DFT results

adsorbed Al(CH3)2Cl → adsorbed Al(CH3)2 + adsorbed Cl on Al/Ni-terminated NiAl(110) bearing 1.2 iPr-amd ligands per nm², 1.64 nm² cell, iPr-amd: N,N'-diisopropylacetamidinate; RPBE//rev-vdW-DF2; E_a,app (from the gas-phase reactant): 1.48 eV
CH3CH2OH* dissociation to CH3CHOH* + H* on CH2CHCH2/Ir(111) with 2.9 CH2CHCH2 species/nm², 1.03 nm² of surface per periodic cell; RPBE//rev-vdW-DF2 (remark: not checked against measurements); reaction energy for separately adsorbed reactants and products: 0.58 eV
amorphous SiO2 slab bearing 4.1 OH per square nanometer of surface, band of the Si-O stretch of OH bonded to Mo and Si (mixed with the Si-O stretch of OH bonded to Si; one mode per cell) at the reacting site before the step O-H* + O-MoOCl3* → (O)2MoOCl2* + HCl (earlier: MoOCl4 binds at O-H and loses Cl as HCl), cell covering 1.5 square nanometres; DFT-PBEsol (remark: one small patch, and a learned potential made the glass); avg. bond length (stretching bonds): 1.657 Å
amorphous In-Ga-Zn oxide (In:Ga:Zn = 1:4:1), In atom (bonded to 5 O; to 6 O without the defect; 2.70 Å from the defect) at an O vacancy (charge 0; the missing O was bonded to 3 In and 1 Ga; nearest metals Ga at 1.6 Å, In at 1.8 Å, In at 2.6 Å, In at 2.7 Å and Ga at 3.2 Å); DFT-r2SCAN (remark: such values missed their lab check, which had only other elements; a learned potential made the glass; the sign means little, as η is near 1); ¹¹⁵In quadrupole coupling C_Q (eQV_zz/h): -130 MHz; EFG asymmetry parameter η: 0.91
germanium (100) surface in the 2×1 reconstruction with one hydrogen atom at each end of every dimer, etch step (*Ge)GeF3 → *GeF + GeF2(g) (GeF2 leaving; once the site has reacted with 2 HF), computational cell spanning 1.28 nm² in the surface plane; r2SCAN+rVV10; zero-point contribution to the activation barrier: -0.04 eV
BN (boron nitride) (F-43m), Br substitutional on N; DFT-HSE06; max. stable charge state q: 2 e
Si–N bond cleavage by F⁻ in the silicon nitride cluster model SiF3-NHSi(OH)3 in aqueous solution, 3 added explicit waters, c(etchant) = 1 mol/L, associative path instead of the lowest path located; LC-ωPBE-D3(BJ)/SMD//B3LYP-D4 (remark: this method missed its lab check; ωB97M-V's Si-N barriers are far below those from measured etch rates); Gibbs free energy barrier at 25 °C (largest rise from the reactants or any preceding minimum): 66.7 kJ/mol
unmodified ZrO2(-111) in the monoclinic phase, ordered monolayer of the carboxylic acid C13H23F3O2 (R-COOH → RCOO* + H*, R = 12,12,12-trifluorododecyl, H* on a surface anion), coverage 2.25 molecules nm⁻², 1 per surface cell; r2SCAN+rVV10 on rev-vdW-DF2 geometries (remark: not checked against measurements); reaction energy per molecule relative to the uncoated surface and gas-phase molecules (negative = favorable): -3.53 eV